Computed values

With strained cells' levels (r2SCAN, without spin-orbit coupling), we obtain for RbTlCu$_{2}$O$_{2}$ (space group P$\bar{4}$m2, No. 115) (temperature: 300, bands: hse06, carriers: holes, doping: 19) a valence-band deformation potential of 0.7 eV.
With strained cells' levels (r2SCAN, without spin-orbit coupling), we obtain for SnS$_{2}$ (space group Fd$\bar{3}$m, No. 227) a valence-band deformation potential of 0.8 eV.
With strained cells' levels (r2SCAN, without spin-orbit coupling), we obtain for CuTeSeBr (space group P2$_{1}$/c, No. 14) (temperature: 600, bands: hse06, carriers: holes, doping: 19) a valence-band deformation potential of 1.3 eV.
With strained cells' levels (r2SCAN, without spin-orbit coupling), we obtain for PbSn$_{2}$GeTe$_{4}$ (space group Pm, No. 6) a valence-band deformation potential of 3.2 eV.